Crystal, System, Theory, Remark, Width of a shear domain wall (Frenkel-Kontorova model) [nm]
antiparallel bilayer CdBr2 sliding from AbC AcB to AbC BaC stacking, "anion positions in capital letters, lowest atomic plane first", DFT (LDA), the same calculation in r2SCAN+rVV10 missed its lab check, 2.95
parallel bilayer of WSi2N4 sliding from AbBcBbA BcCaCcB to AbBcBbA CaAbAaC stacking, "under 8 GPa of vertical compressive stress, atomic planes lettered upward, capitals mark anions", rev-vdW-DF2, the same calculation in r2SCAN+rVV10 missed its lab check, 4.09
antiparallel bilayer of Bi2SeTe2 sliding from AbCaB CbAcB to AbCaB AcBaC stacking, "anion positions in capital letters, lowest atomic plane first", optB86b-vdW, the same calculation in r2SCAN+rVV10 missed its lab check; sensitive to the choice of valence shells, 3.34
a parallel bilayer of GaSe-type AlSe sliding from AbbA BccB to AbbA CaaC stacking, "sites lettered from the bottom, anions in capitals", r²SCAN+rVV10, this method missed its lab check, 4.74